{"formula": "ordered Hf0.5Zr0.5O2", "sg": "Cmmm", "case": "point defect Ta_{Zr}", "xc": "r²SCAN", "remark": "the spin is unsure", "number of unpaired electrons in the +1 charge state": 0.0, "number of unpaired electrons in the 0 charge state": 1, "local magnetic moment on the Ta atom in charge state 0, within its PAW sphere [μB]": 0.64}
{"formula": "monoclinic As2Se3", "sg": "P21/c", "case": "Na on As's site, on the 4e site with 3 Se neighbours at a mean 2.42 Å", "xc": "r2SCAN+rVV10", "number of unpaired electrons in the +2 charge state": 0.0, "number of unpaired electrons in the +1 charge state": 1, "number of unpaired electrons in the 0 charge state": 0.0, "number of unpaired electrons in the -2 charge state": 0.0, "local magnetic moment on the Na atom in charge state +1, within its PAW sphere [μB]": 0.00}
{"formula": "CdI2-type HfS2", "case": "point defect W_{i}", "xc": "r2SCAN+rVV10", "remark": "a lower state may be missing; the spin is unsure", "number of unpaired electrons in the +4 charge state": 2, "number of unpaired electrons in the +3 charge state": 3, "number of unpaired electrons in the +2 charge state": 2, "number of unpaired electrons in the +1 charge state": 1}
{"formula": "β-Si3N4", "sg": "P63/m", "case": "interstitial Ag", "xc": "r²SCAN", "remark": "the spin is unsure; a lower state may be missing", "number of unpaired electrons in the +1 charge state": 0.0, "number of unpaired electrons in the 0 charge state": 1, "number of unpaired electrons in the -1 charge state": 0.0, "number of unpaired electrons in the -3 charge state": 0.0, "local magnetic moment on the Ag atom in charge state 0, within its PAW sphere [μB]": 0.31}
{"formula": "AlN", "case": "point defect P_{N}", "xc": "r²SCAN", "number of unpaired electrons in the +6 charge state": 0.0, "number of unpaired electrons in the +4 charge state": 0.0, "number of unpaired electrons in the +3 charge state": 1, "number of unpaired electrons in the +1 charge state": 1, "number of unpaired electrons in the 0 charge state": 0.0}
{"formula": "ScAl7N8", "sg": "Cm", "case": "P on Al's site, an ordered alloy, on the 2a site with 4 N neighbours at a mean 1.91 Å", "xc": "r²SCAN", "number of unpaired electrons in the +2 charge state": 0.0, "number of unpaired electrons in the 0 charge state": 0.0, "number of unpaired electrons in the -1 charge state": 1, "number of unpaired electrons in the -2 charge state": 0.0, "number of unpaired electrons in the -4 charge state": 0.0, "local magnetic moment on the P atom in charge state -1, within its PAW sphere [μB]": 0.29}
{"formula": "2H-MoS2", "sg": "P6_3/mmc", "case": "point defect Si_{i}", "xc": "r2SCAN+rVV10", "remark": "the spin is unsure; a lower state may be missing", "number of unpaired electrons in the +2 charge state": 0.0, "number of unpaired electrons in the +1 charge state": 1, "number of unpaired electrons in the -2 charge state": 0.0, "local magnetic moment on the Si atom in charge state +1, within its PAW sphere [μB]": 0.08}
{"formula": "hexagonal BN", "case": "point defect Ga_{B}", "xc": "r2SCAN+rVV10", "number of unpaired electrons in the +1 charge state": 1, "number of unpaired electrons in the 0 charge state": 0.0, "number of unpaired electrons in the -2 charge state": 0.0}
{"formula": "bixbyite In2O3", "case": "point defect Cu_{i}", "xc": "r²SCAN", "remark": "the spin is unsure; a lower state may be missing", "number of unpaired electrons in the +3 charge state": 2, "number of unpaired electrons in the +2 charge state": 1, "number of unpaired electrons in the +1 charge state": 0.0, "local magnetic moment on the Cu atom in charge state +3, within its PAW sphere [μB]": 0.76, "local magnetic moment on the Cu atom in charge state +2, within its PAW sphere [μB]": 0.56}
{"formula": "ordered Ga0.125Al0.875N", "sg": "Cm", "case": "point defect As_{Ga}, ordered phase of the alloy", "xc": "r²SCAN", "number of unpaired electrons in the +2 charge state": 0.0, "number of unpaired electrons in the 0 charge state": 0.0, "number of unpaired electrons in the -1 charge state": 1, "number of unpaired electrons in the -2 charge state": 0.0, "local magnetic moment on the As atom in charge state -1, within its PAW sphere [μB]": 0.27}
{"formula": "ferroelectric LiNbO3", "case": "point defect Ti_{i}", "xc": "r²SCAN", "remark": "the spin is unsure; a lower state may be missing; the guest may have taken a host atom's site", "number of unpaired electrons in the +4 charge state": 0.0}
{"formula": "c-BAs", "case": "point defect Ru_{B}", "xc": "r²SCAN", "remark": "the spin is unsure", "number of unpaired electrons in the +1 charge state": 0.0, "number of unpaired electrons in the 0 charge state": 1, "number of unpaired electrons in the -1 charge state": 0.0, "local magnetic moment on the Ru atom in charge state 0, within its PAW sphere [μB]": 0.46}
{"formula": "sellaite (MgF2)", "case": "point defect O_{F}", "xc": "r²SCAN", "remark": "the spin is unsure", "number of unpaired electrons in the +1 charge state": 2, "number of unpaired electrons in the 0 charge state": 1, "number of unpaired electrons in the -1 charge state": 0.0, "local magnetic moment on the O atom in charge state +1, within its PAW sphere [μB]": 1.41, "local magnetic moment on the O atom in charge state 0, within its PAW sphere [μB]": 0.74}
{"formula": "β-Ga2O3", "case": "point defect Li_{Ga}, 4i Wyckoff site, 4 O neighbours, mean distance 1.85 Å", "xc": "r²SCAN", "remark": "a lower state may be missing; the spin is unsure", "number of unpaired electrons in the -1 charge state": 1, "number of unpaired electrons in the -2 charge state": 0.0}
{"formula": "α-quartz GeO2", "sg": "P3121", "case": "interstitial Ta", "xc": "r²SCAN", "remark": "the spin is unsure; a lower state may be missing", "number of unpaired electrons in the +5 charge state": 0.0}
{"formula": "monoclinic HfO2", "sg": "P2_1/c", "case": "point defect Fe_{i}", "xc": "r²SCAN", "remark": "a lower state may be missing", "number of unpaired electrons in the +4 charge state": 4, "number of unpaired electrons in the +3 charge state": 3, "number of unpaired electrons in the 0 charge state": 2, "number of unpaired electrons in the -1 charge state": 1, "number of unpaired electrons in the -2 charge state": 0.0, "local magnetic moment on the Fe atom in charge state +4, within its PAW sphere [μB]": 3.12}
{"formula": "4H-SiC", "sg": "P63mc", "case": "Mg on C's site, on the 2a site with 4 Si neighbours at a mean 1.89 Å", "xc": "r²SCAN", "remark": "the spin is unsure", "number of unpaired electrons in the +4 charge state": 0.0, "number of unpaired electrons in the +3 charge state": 1, "number of unpaired electrons in the +2 charge state": 2, "number of unpaired electrons in the 0 charge state": 0.0, "local magnetic moment on the Mg atom in charge state +3, within its PAW sphere [μB]": 0.05, "local magnetic moment on the Mg atom in charge state +2, within its PAW sphere [μB]": 0.10}
{"formula": "AlAs", "case": "point defect Ir_{Al}", "xc": "r²SCAN", "remark": "the spin is unsure", "number of unpaired electrons in the +2 charge state": 0.0, "number of unpaired electrons in the +1 charge state": 1}
{"formula": "B-Ta2O5", "sg": "C2/c", "case": "point defect C_{O}, site 8f (2 × Ta, mean bond length 1.92 Å)", "xc": "r²SCAN", "number of unpaired electrons in the +6 charge state": 0.0, "number of unpaired electrons in the +4 charge state": 0.0, "number of unpaired electrons in the +2 charge state": 0.0, "number of unpaired electrons in the +1 charge state": 1, "number of unpaired electrons in the 0 charge state": 0.0, "number of unpaired electrons in the -2 charge state": 0.0}
{"formula": "rhombohedral AlF3", "case": "point defect Ru_{i}", "xc": "r²SCAN", "remark": "the spin is unsure; a lower state may be missing; the guest may have taken a host atom's site", "number of unpaired electrons in the +4 charge state": 2, "number of unpaired electrons in the +3 charge state": 1, "local magnetic moment on the Ru atom in charge state +4, within its PAW sphere [μB]": 1.65, "local magnetic moment on the Ru atom in charge state +3, within its PAW sphere [μB]": 0.91}
{"formula": "HfSiO4", "sg": "I4_1/amd", "case": "point defect Ga_{Hf}", "xc": "r²SCAN", "number of unpaired electrons in the +1 charge state": 0.0, "number of unpaired electrons in the 0 charge state": 1, "number of unpaired electrons in the -1 charge state": 0.0, "number of unpaired electrons in the -2 charge state": 1, "number of unpaired electrons in the -3 charge state": 0.0, "local magnetic moment on the Ga atom in charge state -2, within its PAW sphere [μB]": 0.54}
{"formula": "yttrium aluminum garnet (Y3Al5O12)", "case": "point defect Si_{Y}", "xc": "r²SCAN", "number of unpaired electrons in the +1 charge state": 0.0, "number of unpaired electrons in the 0 charge state": 1, "number of unpaired electrons in the -1 charge state": 0.0, "local magnetic moment on the Si atom in charge state 0, within its PAW sphere [μB]": 0.36}
{"formula": "hexagonal CdSe", "case": "point defect Co_{Cd}", "xc": "r2SCAN+rVV10", "number of unpaired electrons in the +1 charge state": 4, "number of unpaired electrons in the 0 charge state": 3, "local magnetic moment on the Co atom in charge state +1, within its PAW sphere [μB]": 2.58, "local magnetic moment on the Co atom in charge state 0, within its PAW sphere [μB]": 2.44}
{"formula": "fluorite CaF2", "case": "point defect W_{i}", "xc": "r²SCAN", "remark": "the spin is unsure; a lower state may be missing; the guest may have taken a host atom's site", "number of unpaired electrons in the +5 charge state": 1, "local magnetic moment on the W atom in charge state +5, within its PAW sphere [μB]": 0.86}